First-principles data

* water attack on cluster-modeled SiCN (Si(NH₂)₃-NHSi(CH₃)₃) with Si-N bond rupture in aqueous solution, in neat water with 3 additional explicit waters, associative route: ωB97M-V/C-PCM//B3LYP-D4 (remark: this method missed its lab check; ωB97M-V's Si-N barriers are far below those from measured etch rates) Gibbs free energy of activation ΔG‡ at 25 °C for the greatest climb from the reactants or any previously reached minimum 86.4 kJ/mol, log10 of the Eyring rate constant per bond (s⁻¹) in pure water at 25 °C -2.3
* Si(OH)₃-NHSiH₃ + H2O reaction in aqueous solution (H₂PO₄⁻-assisted Si–N cleavage, silicon nitride cluster model), with 3 extra explicit water molecules and 1 M etchant, via an associative route other than the lowest route identified: ωB97M-V/C-PCM//B3LYP-D4 (remark: this method missed its lab check; ωB97M-V's Si-N barriers are far below those from measured etch rates) Gibbs free energy of activation ΔG‡ at 25 °C for the greatest climb from the reactants or any previously reached minimum 74.9 kJ/mol